DFT results

[BLYP] tetragonal Nb2MnPd [P4/mmm]: density of states within about 0.2 eV of the Fermi energy = 0.766 states/eV per atom, mean magnitude of the group velocity on the Fermi surface = 3.209 10⁵ m/s
[DFT (LDA)] Ti2Sn3S6Se4 [C2/m], sheet, 2 layers: density of states within about 0.2 eV of the Fermi energy = 0.179 states/eV per atom